Computed values

* tetragonal AgCl5PdRb2 (P4/mmm): r2SCAN meta-GGA net magnetic moment μ 0.00 Bohr magnetons per atom